DFT results

PET-OMat-S (machine-learned potential) run on rhombohedral AuH2Li in #166, (11-20) surface plane, d_slab = 11.0 Å finished: surface energy σ = 0.26 J m-2
HSE run on trigonal MnO6PbTe in #149, (11-20) surface plane, d_slab = 7.7 Å (remark: not the ground state) finished: net magnetic moment μ = 0.33 Bohr magnetons per atom
r²SCAN run on beta-nickelous oxalate, Cu dopant on a Ni site (Cu_Ni), 1 of 4 replaced (remark: not the ground state; doubtful: two programs disagree under PBEsol) finished: total spin moment per cell = 5 μB
GGA-PBEsol run on monoclinic La3Ni4O10Y in #6 finished: heat of formation = -2.35 eV/atom
r²SCAN+SOC run on tetragonal AgAu2InSb2 in #115, neutral Au vacancy (V_Au), 24-atom supercell finished: average DOS within approximately ±0.4 eV of the Fermi level = 0.368 states/eV per atom
HSE run on monoclinic Ga3Sc5 in #12, In dopant on a Ga site (In_Ga) (site 2 of 2), 1 of 12 replaced finished: ΔE_sub = 0.51 eV
DFT-LDA run on tetragonal Al5N4P in #119, neutral P vacancy (V_P), 50-atom supercell finished: average DOS within approximately ±0.4 eV of the Fermi level = 0.123 states/eV per atom
GGA-PBEsol run on rhombohedral Pd2Sc2Sn in #166 finished: atomic volume = 17.8 Å³/atom
r²SCAN run on orthorhombic nickel(II) molybdate in #63, (1 1 0) surface plane, d_slab = 9.4 Å finished: largest local spin magnetic moment μ_spin = 1.712 μB
DFT-LDA run on cubic BiInRh in #216 (remark: doubtful: it includes the strain energy of another functional's geometry) finished: heat of formation = -0.22 eV/atom
GGA-PBEsol run on Ag2Pd3Pt, (001) thin film, ≈8-Å-thick layer, indices in the ordered crystal's lattice basis finished: WF = 4.90 eV
r²SCAN run on trigonal AsGa4NP2 in #156, (11-20) surface plane, d_slab = 5.6 Å finished: calculated lowest direct bandgap = 1.275 eV
GGA-PBEsol run on orthorhombic BNZr2 in #63, (1 0 0) surface plane, d_slab = 8.3 Å finished: surface energy σ = 2.89 J m-2
MACE-MPA-0 (machine-learned potential) run on orthorhombic Ba2Br3Cl4Cs4I in #38 finished: heat of formation = -2.16 eV/atom
PET-OMat-S (machine-learned potential) run on hexagonal Au3Co2Ti3 in #189 (remark: without LO-TO splitting) finished: maximum zone-center phonon frequency (no LO-TO splitting) = 226 1/cm
B3PW91 run on monoclinic O5SiTiZn in #9 finished: calculated widest DOS gap near the Fermi level E_F = 5.123 eV, calculated E_LUMO − E_HOMO = 5.123 eV
vdW-DF2 run on In3Al3As2Sb4 in Cm, neutral Al vacancy (next to 2 As and 2 Sb), 36-atom cell finished: calculated E_LUMO − E_HOMO = 0.000 eV
SevenNet-l3i5+D3(BJ) (machine-learned potential) run on Ca2Ag2Te2ICl in C2/m (remark: doubtful: the cell and its end members may not have kept one structure) finished: enthalpy of mixing ΔH_mix from the R-3m end members CaAgTeI and CaAgTeCl = 14.11 meV/atom
PBEsol+DMFT run on cubic Co2FeGa in #225, Mo dopant on a Fe site (Mo_Fe), 1 of 8 replaced finished: largest paramagnetic-state d-shell local moment at long times = 2.599 μB, instantaneous d-shell moment (maximum over sites) = 2.797 μB
HSE run on monoclinic In3Mg2Pd2 in #12, (1 0 0) surface plane, d_slab = 13.7 Å finished: WF = 4.04 eV
HSE06+D3 run on monoclinic Pt3S4Se4V in #6 finished: net magnetic moment μ = 0.08 Bohr magnetons per atom
r²SCAN run on hexagonal LiSnSr in #187 finished: average DOS within approximately ±0.4 eV of the Fermi level = 0.256 states/eV per atom
DFT-LDA run on hexagonal AlSr in #194 (remark: doubtful: it includes the strain energy of another functional's geometry) finished: heat of formation = -0.18 eV/atom
EAM (force field) run on tetragonal PdTa5 in #123, (1 1 0) surface plane, d_slab = 4.6 Å finished: surface energy σ = 1.83 J m-2
PBEsol+DMFT run on TiFe6Sn6 in P6/mmm (remark: not the ground state) finished: largest paramagnetic-state d-shell local moment at long times = 1.652 μB, instantaneous d-shell moment (maximum over sites) = 2.239 μB
r²SCAN run on orthorhombic BrI2KSr in #63 finished: a-axis lattice constant = 4.744 Å, unit cell dimension b = 15.42 Å, unit-cell parameter c = 11.23 Å
HSE run on HfMoZr, (100) thin film, ≈8 Å thick, Zr → Ti substitution at the outermost Zr sites finished: calculated E_g = 0.00 eV
r²SCAN+D3(BJ) run on orthorhombic Ca2GeP2 in #36, (1 0 0) surface plane, d_slab = 7.6 Å finished: EA = 2.53 eV
r²SCAN run on orthorhombic B4Mg11N12Sc in #65, pair arrangement: intermediate finished: shortest Sc–Sc distance = 4.431 Å
HSE run on orthorhombic O4PdPtRb2 in #38, (0 1 0) surface plane, d_slab = 7.3 Å finished: average DOS within approximately ±0.2 eV of the Fermi level = 0.486 states/eV per atom
r²SCAN run on Hf2TiSnS8 in C2/m, sheet, 2 layers finished: average electron effective mass = 0.43 m₀
GGA-PBEsol run on rhombohedral N8Sc3Ti5 in #166, O dopant on a N site (O_N) (next to 3 Sc and 3 Ti), 12.5% O-doped finished: average DOS within approximately ±0.4 eV of the Fermi level = 0.366 states/eV per atom